{"compound": "CuMnSbS4", "space_group": "Imma", "method": "r²SCAN", "Vzz at the Cu nucleus [×10²¹ V/m²]": -0.43, "EFG asymmetry parameter η at the Cu site": 0.92, "Cu NQCC (absolute value) [MHz]": 2.29, "highest ν_NQR(Cu) [MHz]": 1.30, "Vzz at the Mn nucleus [×10²¹ V/m²]": 0.50, "EFG asymmetry parameter η at the Mn site": 0.59}
{"compound": "Y2Pt6GaB", "space_group": "R-3m", "method": "r²SCAN", "Vzz at the B nucleus [×10²¹ V/m²]": -0.23, "EFG asymmetry parameter η at the B site": 0.00, "B NQCC (absolute value) [MHz]": 0.226, "highest ν_NQR(B) [MHz]": 0.113}
{"compound": "ordered In0.5Ga0.5O", "space_group": "R-3m", "method": "r²SCAN", "Vzz at the In nucleus [×10²¹ V/m²]": 7.62, "EFG asymmetry parameter η at the In site": 0.00, "In NQCC (absolute value) [MHz]": 142, "highest ν_NQR(In) [MHz]": 23.7, "Vzz at the Ga nucleus [×10²¹ V/m²]": 3.08, "EFG asymmetry parameter η at the Ga site": 0.00}
{"compound": "Sr2Ir2InSn3", "space_group": "Cm", "method": "r²SCAN", "Vzz at the In nucleus [×10²¹ V/m²]": 12.6, "EFG asymmetry parameter η at the In site": 0.14, "In NQCC (absolute value) [MHz]": 235, "highest ν_NQR(In) [MHz]": 39.2}
{"compound": "CuCr4GeS8", "space_group": "F-43m", "method": "r²SCAN", "Vzz at the Cu nucleus [×10²¹ V/m²]": 0.00, "Vzz at the Cr nucleus [×10²¹ V/m²]": -1.36, "EFG asymmetry parameter η at the Cr site": 0.00, "Cr NQCC (absolute value) [MHz]": 4.93, "highest ν_NQR(Cr) [MHz]": 2.46, "Vzz at the Ge nucleus [×10²¹ V/m²]": 0.00}
{"compound": "Cs2AgPdBr5", "space_group": "P4/mmm", "method": "r²SCAN+rVV10", "Vzz at the Cs nucleus [×10²¹ V/m²]": 3.32, "EFG asymmetry parameter η at the Cs site": 0.34, "Cs NQCC (absolute value) [MHz]": 0.275, "highest ν_NQR(Cs) [MHz]": 0.058, "Vzz at the Ag nucleus [×10²¹ V/m²]": -8.56, "EFG asymmetry parameter η at the Ag site": 0.00}
{"compound": "K4MgPu3O12", "space_group": "Im-3m", "method": "r²SCAN+U", "Vzz at the K nucleus [×10²¹ V/m²]": -0.185, "EFG asymmetry parameter η at the K site": 0.50, "K NQCC (absolute value) [MHz]": 0.269, "highest ν_NQR(K) [MHz]": 0.140, "Vzz at the Mg nucleus [×10²¹ V/m²]": 0.00}
{"compound": "ordered RuSn0.5Si0.5", "space_group": "P4/mmm", "method": "r²SCAN", "Vzz at the Si nucleus [×10²¹ V/m²]": -0.63, "EFG asymmetry parameter η at the Si site": 0.00}